Simulation summary

r2SCAN+rVV10//rev-vdW-DF2 gives MoH2Cp2 adsorbed on Mo(110) precovered with 10.3 CO per nm² (1.75 nm² surface supercell) (remark: the same calculation in rev-vdW-DF2 missed its lab check on clean surfaces; an adsorbate's ring lies on the surface, and has nearly left its metal; an adsorbed state may be short-lived; it may split as it lands) a ΔE_ads relative to the clean surface (positive = weaker adsorption) of 2.17 eV.

RPBE//rev-vdW-DF2 gives CH3CH2I adsorbed on Ru(0001) precovered with 1.3 hfac per nm² (1.59 nm² cell, hfac: hexafluoroacetylacetonate) (remark: the same calculation in rev-vdW-DF2 missed its lab check on clean surfaces; the clean surface's cell may differ in width) a ΔE_ads relative to the clean surface (positive = weaker adsorption) of -0.15 eV.

RPBE//rev-vdW-DF2 predicts that RhH(CO)4 on O-precovered Rh(111) (10.2 O/nm²) (1.57 nm² surface supercell) (remark: the same calculation in rev-vdW-DF2 missed its lab check on clean surfaces; it may split as it lands; a bond is so stretched that an adsorbate may be little more than its pieces; an adsorbed state may be short-lived; the clean surface was searched harder than the layer; the clean surface's cell may differ in width) has a ΔE_ads relative to the clean surface (positive = weaker adsorption) of 2.51 eV.